- SiGe$_{2}$N$_{4}$ (I$\bar{4}$2d, tetragonal): PBEsol crystallographic density D$_{x}$ 5.080 g/cc, average distance from each atom to its closest neighbor 1.773 angstrom, cell parameter a 6.734 angstrom, cell length c 6.613 angstrom, average distance d$_{avg}$ from Si to the 4 nearest atoms 1.743 angstrom, average distance d$_{avg}$ from Ge to the 4 nearest atoms 1.850 angstrom
- NiRu$_{3}$Si$_{8}$ (Pm$\bar{3}$m, cubic): PBEsol crystallographic density D$_{x}$ 5.670 g/cc, average distance from each atom to its closest neighbor 2.341 angstrom, cell parameter a 5.559 angstrom, average distance d$_{avg}$ from Ni to the 8 nearest atoms 2.307 angstrom, average distance d$_{avg}$ from Ru to the 8 nearest atoms 2.442 angstrom
- HfZr$_{3}$Si$_{3}$Ge (Pm, monoclinic): r²SCAN crystallographic density D$_{x}$ 7.121 g/cc, average distance from each atom to its closest neighbor 2.616 angstrom, cell parameter a 5.317 angstrom, unit-cell edge length b 3.812 angstrom, cell length c 7.008 angstrom, conventional unit cell angle β 90.02 deg
- Zn$_{2}$Cd$_{3}$S$_{3}$Se$_{2}$ (Cm, monoclinic): PBE crystallographic density D$_{x}$ 4.814 g/cc, average distance from each atom to its closest neighbor 2.448 angstrom, cell parameter a 13.71 angstrom, unit-cell edge length b 4.113 angstrom, cell length c 10.16 angstrom, conventional unit cell angle β 119.6 deg
- In$_{6}$SbAs$_{4}$P (Cm, monoclinic): PBEsol crystallographic density D$_{x}$ 5.504 g/cc, average distance from each atom to its closest neighbor 2.614 angstrom, cell parameter a 7.479 angstrom, unit-cell edge length b 12.95 angstrom, cell length c 7.109 angstrom, conventional unit cell angle β 90.00 deg
- YSc$_{2}$GaN$_{4}$ (P1, triclinic): r²SCAN crystallographic density D$_{x}$ 5.297 g/cc, average distance from each atom to its closest neighbor 2.164 angstrom, average distance d$_{avg}$ from Ga to the 5 nearest atoms 2.161 angstrom
- AlFe$_{2}$Co$_{3}$ (P$\bar{3}$m1, trigonal): PBEsol crystallographic density D$_{x}$ 7.875 g/cc, average distance from each atom to its closest neighbor 2.421 angstrom, cell parameter a 3.968 angstrom, cell length c 4.880 angstrom, average distance d$_{avg}$ from Fe to the 8 nearest atoms 2.429 angstrom, average distance d$_{avg}$ from Al to the 8 nearest atoms 2.443 angstrom
- Zr4Ni7Ge6 (Im-3m): PBE crystallographic density D$_{x}$ 8.006 g/cc, average distance from each atom to its closest neighbor 2.551 angstrom, cell parameter a 7.950 angstrom, average distance d$_{avg}$ from Zr to the 12 nearest atoms 2.835 angstrom
- TaVN2 (P-6): PBE crystallographic density D$_{x}$ 10.37 g/cc, average distance from each atom to its closest neighbor 2.045 angstrom, cell parameter a 5.084 angstrom, cell length c 5.579 angstrom, average distance d$_{avg}$ from V to the 6 nearest atoms 2.079 angstrom
- InGaPAs (Pm, monoclinic): PBEsol crystallographic density D$_{x}$ 5.046 g/cc, average distance from each atom to its closest neighbor 2.434 angstrom, cell parameter a 6.685 angstrom, unit-cell edge length b 4.053 angstrom, cell length c 7.055 angstrom, conventional unit cell angle β 90.22 deg
- GaAlPN (I2$_{1}$2$_{1}$2$_{1}$, orthorhombic): PBE crystallographic density D$_{x}$ 3.834 g/cc, average distance from each atom to its closest neighbor 2.063 angstrom, cell parameter a 4.995 angstrom, unit-cell edge length b 5.039 angstrom, cell length c 9.752 angstrom, average distance d$_{avg}$ from P to the 4 nearest atoms 2.350 angstrom
- MgHgSi$_{2}$S$_{6}$ (R3, rhombohedral): PBEsol crystallographic density D$_{x}$ 4.253 g/cc, average distance from each atom to its closest neighbor 2.330 angstrom, cell parameter a 6.061 angstrom, cell length c 17.43 angstrom, average distance d$_{avg}$ from S to the 2 nearest atoms 2.313 angstrom
- Ca2OsH6 (Fm-3m): PBEsol crystallographic density D$_{x}$ 5.023 g/cc, average distance from each atom to its closest neighbor 1.898 angstrom, cell parameter a 7.150 angstrom, average distance d$_{avg}$ from Ca to the 12 nearest atoms 2.529 angstrom
- CoNiAl2 (P4/mmm): PBEsol crystallographic density D$_{x}$ 6.180 g/cc, average distance from each atom to its closest neighbor 2.465 angstrom, average distance d$_{avg}$ from Co to the 8 nearest atoms 2.465 angstrom, average distance d$_{avg}$ from Ni to the 8 nearest atoms 2.465 angstrom
- TaNb$_{5}$O$_{15}$ (P1, triclinic): r²SCAN crystallographic density D$_{x}$ 5.454 g/cc, average distance from each atom to its closest neighbor 1.918 angstrom, cell parameter a 7.015 angstrom, unit-cell edge length b 7.157 angstrom, cell length c 7.231 angstrom, average distance d$_{avg}$ from Ta to the 5 nearest atoms 1.993 angstrom
- MgCdPbO$_{4}$ (Imma, orthorhombic): LDA crystallographic density D$_{x}$ 7.490 g/cc, average distance from each atom to its closest neighbor 2.094 angstrom, cell parameter a 6.249 angstrom, unit-cell edge length b 6.393 angstrom, cell length c 9.054 angstrom, average distance d$_{avg}$ from Cd to the 6 nearest atoms 2.242 angstrom
- In5GaAs2P4 (Pm): LDA crystallographic density D$_{x}$ 5.128 g/cc, average distance from each atom to its closest neighbor 2.481 angstrom, cell parameter a 7.139 angstrom, unit-cell edge length b 4.117 angstrom, cell length c 10.11 angstrom, conventional unit cell angle β 90.06 deg
- Ta$_{2}$Co$_{4}$AlAg (Cmmm, orthorhombic): PBE crystallographic density D$_{x}$ 11.33 g/cc, average distance from each atom to its closest neighbor 2.540 angstrom, average distance d$_{avg}$ from Ag to the 12 nearest atoms 2.724 angstrom, average distance d$_{avg}$ from Al to the 12 nearest atoms 2.680 angstrom
- LaY7O8H8 (P4mm): PBE crystallographic density D$_{x}$ 4.785 g/cc, average distance from each atom to its closest neighbor 2.291 angstrom, cell parameter a 7.614 angstrom, cell length c 5.371 angstrom, average distance d$_{avg}$ from La to the 8 nearest atoms 2.408 angstrom, average distance d$_{avg}$ from Y to the 8 nearest atoms 2.327 angstrom
- Mg$_{5}$Zn$_{3}$O$_{8}$ (I4/mmm, tetragonal): PBEsol crystallographic density D$_{x}$ 4.864 g/cc, average distance from each atom to its closest neighbor 2.111 angstrom, cell parameter a 5.994 angstrom, cell length c 8.471 angstrom, average distance d$_{avg}$ from Zn to the 6 nearest atoms 2.125 angstrom, average distance d$_{avg}$ from Mg to the 6 nearest atoms 2.115 angstrom
- Cu$_{3}$VSe$_{2}$S$_{2}$ (Cmm2, orthorhombic): PBEsol crystallographic density D$_{x}$ 4.844 g/cc, average distance from each atom to its closest neighbor 2.259 angstrom, cell parameter a 7.519 angstrom, unit-cell edge length b 7.809 angstrom, cell length c 5.414 angstrom, average distance d$_{avg}$ from Se to the 4 nearest atoms 2.381 angstrom
- SiGe$_{5}$N$_{8}$ (Pm, monoclinic): PBE crystallographic density D$_{x}$ 4.831 g/cc, average distance from each atom to its closest neighbor 1.821 angstrom, cell parameter a 8.040 angstrom, unit-cell edge length b 3.081 angstrom, cell length c 8.055 angstrom, conventional unit cell angle β 119.9 deg
- Hf$_{2}$Sn$_{2}$Te$_{3}$SSe$_{4}$ (P1, triclinic): r²SCAN crystallographic density D$_{x}$ 5.171 g/cc, average distance from each atom to its closest neighbor 2.548 angstrom, cell parameter a 6.942 angstrom, unit-cell edge length b 7.103 angstrom, cell length c 8.847 angstrom, average distance d$_{avg}$ from S to the 2 nearest atoms 2.410 angstrom
- β-Ge$_{3}$N$_{4}$ (P6$_{3}$/m, hexagonal): PBEsol crystallographic density D$_{x}$ 5.246 g/cc, average distance from each atom to its closest neighbor 1.837 angstrom, cell parameter a 8.057 angstrom, cell length c 3.084 angstrom, average distance d$_{avg}$ from Ge to the 4 nearest atoms 1.841 angstrom; vs measured: a = 8.028, c = 3.077 Å (β); Ge3N4 (hexagonal): density 5.25 g/cm³ (powder, 298 K)